Calculated properties

ordered Mg0.4Cd0.6S0.2Te0.8 (space group Cm), (010) surface plane, 6.7 Å thick film; PBEsol; surface energy per unit area: 0.4 J/m^2
Zr4WZn3 (space group P4/mmm), (110) surface, 4.7 Å film; HSEsol (remark: doubtful: it includes the strain energy of another functional's geometry); surface energy per unit area: 2.0 J/m^2
PtBa6As2 (space group C2/m), (010) surface plane, 4.6 Å thick film; r2SCAN (remark: doubtful: it includes the strain energy of another functional's geometry); surface energy per unit area: 0.5 J/m^2
InGaSSe (space group Pmn21), (100) surface, 11.7 Å film; r2SCAN; surface energy per unit area: 0.5 J/m^2
rutile GeO2 (space group P42/mnm), (100) surface, 4.4 Å film; MACE-MPA-0 (machine-learned potential); surface energy per unit area: 0.8 J/m^2
Zn5Sc4Sr (space group P4/mmm), (101) surface plane, 10.0 Å thick film; r2SCAN; surface energy per unit area: 1.4 J/m^2
rock-salt CrN (space group Fm-3m), (001) surface, 4.1 Å film; LDA (VWN) (remark: not the ground state; doubtful: it includes the strain energy of another functional's geometry); surface energy per unit area: 1.0 J/m^2
CaGeO3 perovskite (space group Pnma), (001) surface plane, 7.9 Å thick film; vdW-DF (remark: doubtful: it includes the strain energy of another functional's geometry); surface energy per unit area: 1.0 J/m^2
IrSr2O3 (space group Immm), (100) surface plane, 7.3 Å thick film; HSE06 (remark: doubtful: it includes the strain energy of another functional's geometry); surface energy per unit area: 1.1 J/m^2
Al2Cu4TiSc (space group I41/amd), (110) surface plane, 6.4 Å thick film; MACE-MPA-0 (machine-learned potential); surface energy per unit area: 1.5 J/m^2
Al3PtTaTi (space group Amm2), (010) surface plane, 11.6 Å thick film; HISS (remark: doubtful: it includes the strain energy of another functional's geometry); surface energy per unit area: 2.1 J/m^2
PbTe2 (space group Pnnm), (010) surface plane, 11.8 Å thick film; MACE-MPA-0 (machine-learned potential); surface energy per unit area: 0.1 J/m^2
Nb2Zr3N5 (space group C2/m), (100) surface plane, 13.8 Å thick film; HSE12 (remark: doubtful: it includes the strain energy of another functional's geometry); surface energy per unit area: 2.6 J/m^2
CuPt3Y2 (space group P63/mmc), (10-10) surface plane, 14.1 Å thick film; r²SCAN+SOC (remark: doubtful: it includes the strain energy of another functional's geometry); surface energy per unit area: 1.7 J/m^2
Ca2SrTe3 (space group Immm), (001) surface plane, 6.8 Å thick film; PBEsol; surface energy per unit area: 0.8 J/m^2
PtIr (space group I41/amd), (001) surface plane, 15.5 Å thick film; LDA (remark: doubtful: it includes the strain energy of another functional's geometry); surface energy per unit area: 2.9 J/m^2